First-principles data

r2SCAN+rVV10 gives a shorted capacitor of polar (Pca21) Hf0.5Zr0.5O2 (001) between RuAl(110) electrodes (8 cation planes thick, ordered alloy, CsCl-type RuAl strained to fit the film, abrupt single-domain model, polarization counted from cubic fluorite, with 1/2 N added for each outermost cation at its top interface, polarized toward the top interface, at the interface that the polarization points toward) (remark: not checked against measurements) an areal number density of film Hf to electrode Al contacts of 5.0 per nm², a minimum distance between Hf in the film and Al in the electrode of 2.82 Å, a mean interfacial bond length between film Hf and electrode Al of 3.09 Å, an areal number density of film Hf to electrode Ru contacts of 5.0 per nm², a minimum distance between Hf in the film and Ru in the electrode of 2.83 Å and a mean interfacial bond length between film Hf and electrode Ru of 3.11 Å.